Q: What does rev-vdW-DF2 give for Hf2AsS2 (R-3m)?
A: The total magnetic moment per atom is 0.0 μB/atom.

Q: What does DFT-r2SCAN give for tetragonal OsIrBe<sub>2</sub>Si (P4/nmm, #129)?
A: The total magnetic moment per atom is 0.0 μB/atom.